antipolar orthorhombic Pbca HfO$_{2}$ with a titanium cation fraction of 6.25%, clamped to the polar phase's (001) plane at +2% biaxial strain, in its own lowest orientation, one quasi-random Hf30Ti2O64 cell
functional: r2SCAN+rVV10
effective coordination number of Ti: 6.2
mean bond length of Ti: 2.050 Å
effective coordination number of Hf: 6.8
mean bond length of Hf: 2.146 Å
effective coordination number of O: 3.4
mean bond length of O: 2.136 Å

Ruddlesden-Popper phase Ba$_{4}$Ti$_{3}$O$_{10}$, (001) film at 0% biaxial strain, space group Fmm2
functional: r2SCAN+rVV10
remark: not checked against measurements
effective coordination number of Ti: 5.5
largest displacement of Ti from its ideal site: 0.15 Å
largest displacement of O from its ideal site: 0.11 Å